Computed values

## cubic MnNi2Zn(110) surface (No. 225), 6.0 Å thin film
PBEsol results
net magnetization: 1.13 μ_B/atom

## Ni3Sn-type UPt3(0001) surface, 5.0 Å thin film
PBEsol+SOC results
remark: doubtful
net magnetization: 0.26 μ_B/atom

## cubic MnIr3(111) surface (No. 221), 6.5 Å thin film
PBEsol results
net magnetization: 0.56 μ_B/atom

## orthorhombic Sc3RhCo2Ge3(010) surface (No. 38), 5.5 Å thin film
r2SCAN+rVV10 results
net magnetization: 0.36 μ_B/atom

## orthorhombic PdCrO4(010) surface (No. 65), 9.5 Å thin film
TM results
net magnetization: 0.19 μ_B/atom

## monoclinic Ba2CaRuSe6 (No. 12)
PBEsol results
net magnetization: 0.01 μ_B/atom

## NaCl-type PuS
rVV10 results
net magnetization: 2.86 μ_B/atom

## NdPtIn (P-62m)
v2-sregTM results
net magnetization: 1.14 μ_B/atom

## tetragonal WRhNi6(100) surface (No. 139), 3.6 Å thin film
r2SCAN+SOC results
net magnetization: 0.26 μ_B/atom

## orthorhombic Pt3Ni2Al(010) surface (No. 65), 11.6 Å thin film
r2SCAN results
net magnetization: 0.39 μ_B/atom

## triclinic Cu3Nb2O8(010) surface (No. 2), 14.4 Å thin film
PBEsol results
remark: not the ground state
net magnetization: 0.12 μ_B/atom

## cubic Ti6Al2C (No. 225)
rev-vdW-DF2 results
net magnetization: 0.21 μ_B/atom

## rhombohedral Ru2Co3Ni2(11-20) surface (No. 160), 6.4 Å thin film
r2SCAN results
net magnetization: 1.22 μ_B/atom

## trigonal U3O8 (No. 162)
HSE06 results
net magnetization: 0.18 μ_B/atom

## tetragonal ZrTiCo2Ni12 (No. 139)
LDA results
net magnetization: 0.41 μ_B/atom

## orthorhombic IrF4(010) surface (No. 43), 9.5 Å thin film
r2SCAN results
net magnetization: 0.40 μ_B/atom

## cubic CrMnCoSi(110) surface (No. 216), 7.9 Å thin film
PBEsol results
remark: doubtful
net magnetization: 0.40 μ_B/atom

## monoclinic LaCu2F6(110) surface (No. 12), 14.7 Å thin film
WC results
net magnetization: 0.11 μ_B/atom

## tetragonal Co3Si (No. 140)
r2SCAN results
net magnetization: 0.80 μ_B/atom

## cubic Mn2CoZn (No. 216)
PBEsol results
remark: doubtful
net magnetization: 0.28 μ_B/atom

## rhombohedral Pt3Ni4(11-20) surface (No. 160), 4.0 Å thin film
r2SCAN results
net magnetization: 0.80 μ_B/atom

## Fe4NiIn2 (C2/m)
PBEsol results
net magnetization: 1.33 μ_B/atom

## cubic MnCoPtAl(110) surface (No. 216), 6.3 Å thin film
r2SCAN results
net magnetization: 1.38 μ_B/atom

## rhombohedral ZrMnZnCu3 (No. 160)
r2SCAN results
net magnetization: 0.64 μ_B/atom